Simulation summary

Cu at the Σ5 (310)[001] symmetric tilt grain boundary in fcc Rh, substituting for Rh 2.9 Å from the boundary plane, one solute atom per 0.91 nm² | DFT-r2SCAN (remark: this method missed its lab check) | solute binding energy relative to a substitutional site in bulk Rh, negative if bound: -0.11 eV
coherently strained Os on Hf(0001), 2-ML overlayer | r²SCAN+rVV10 (remark: the slab's magnetism may be an artefact) | work function: 5.00 eV | minimum first-layer–substrate Hf distance: 2.76 Å | top-layer spin magnetic moment per atom (Hirshfeld, absolute value): 0.01 μ_B | d-band center of the topmost atomic layer (E_F = 0): -1.32 eV